First-principles data

SrEuIr4Ge4 (space group Cmmm, #65) / DFT (PBEsol) / net magnetic moment: 0.69 μB per atom